Computed values

Pb4Hf2TiSnO12 [I4mm] | LAK | volume per atom: 14 Å³/atom
(11-20) In2NAs surface [P3m1], thickness t = 5.8 Å | PBE+D3(BJ) | ionization potential (IP): 4.9 eV
(1 0 0) GaSb surface [I-4m2], thickness t = 16.6 Å | PBE | WF: 4.2 eV [observed: GaSb (F-43m): work function 4 eV (single crystal, (100) face, p-type)]
W2Mo2Se3Te5 [P3m1], Sb replacing Te (site 4 of 5), sublattice concentration 1/15 | rev-vdW-DF2 (remark: doubtful) | total spin moment per cell: 0.297 μ_B | largest local spin magnetic moment μ_spin: 0.032 μ_B
(0001) dhcp Al surface [P6_3/mmc], thickness t = 16.5 Å | PET-OMAD-S (machine-learned potential) | E_surf: 1.0 J m⁻² [observed: Al (Fm-3m): mean surface energy 0.98 J/m²]
AgGaOS [Pmm2] | vdW-DF-cx | B_0: 87 GPa
(11-20) YSc2AlN4 surface [R3m], thickness t = 7.9 Å | LDA | CBM depth below vacuum: 2.9 eV
(1 0 0) NbWSi4 surface [C2/m], thickness t = 12.1 Å | rev-vdW-DF2 | calculated band-gap energy: 0.0 eV
AgInSeTe [I2_12_12_1], neutral In vacancy, calculated in a cell of 32 atoms | PBE | mean radial displacement of the defect's first coordination shell (positive outward): -0.182 Å | largest atomic shift in the host crystal: 0.272 Å
ordered Ge1.5Si1.5N4 [R3], O replacing N (next to 3 Si), sublattice concentration 1/16 | PBEsol | lattice parameter along the a axis: 9.439 Å | c lattice constant: 5.772 Å | average distance from the dopant site to its 3 nearest neighbors: 1.879 Å | volumetric strain based on volume per atom: 1.584 %
(11-20) Co3Ge2 surface [P-6m2], thickness t = 7.8 Å | PBEsol | average DOS within approximately ±0.2 eV of the Fermi level: 1.075 states/eV per atom | spin polarization ratio near the Fermi energy: -37.11 % | largest local spin magnetic moment μ_spin: 0.924 μ_B
Li2TaNbO6 [R3], Re replacing Ta, sublattice concentration 1/4 | PBEsol (remark: doubtful) | largest local spin magnetic moment μ_spin: 1.280 μ_B
Ti3Pb [P63/mmc], under +1.2% of biaxial strain in the (0001) plane | PBEsol | lattice parameter along the a axis: 5.974 Å | c lattice constant: 4.704 Å
ScS, thin film exposing the (001) face, ~8 Å thick | WC | average DOS within approximately ±0.2 eV of the Fermi level: 0.469 states/eV per atom
B2 CoAl [Pm-3m] | r2SCAN+rVV10 | calculated band-gap energy: 0.0 eV [observed: band gap 0 eV (metallic, no gap)]
SrCaBr4 [R-3m], (11-20) surface, 7.8 Å film | PBE | E_surf: 0.2 J m⁻²